First-principles data

Task: estimate the GGA-PBEsol result for IrCo2Ni [P-6m2].
Answer: longitudinal wave velocity of the polycrystalline aggregate 5.682 km/s, vt (polycrystal) 3.098 km/s and θD from the mean sound velocity 453.5 K

Q: What does GGA-PBEsol give for Hf2Nb4C3 [C2/m]?
A: The longitudinal wave velocity of the polycrystalline aggregate is 5.899 km/s, the vt (polycrystal) is 3.256 km/s and the θD from the mean sound velocity is 443.7 K.

Q: What does GGA-PBEsol give for MgZr3Sc3Sn [Pm]?
A: The longitudinal wave velocity of the polycrystalline aggregate is 5.042 km/s, the vt (polycrystal) is 2.784 km/s and the θD from the mean sound velocity is 330.0 K.

Q: What does GGA-PBEsol give for RuRhCoAl [P3m1]?
A: The longitudinal wave velocity of the polycrystalline aggregate is 6.399 km/s, the vt (polycrystal) is 3.514 km/s and the θD from the mean sound velocity is 497.0 K.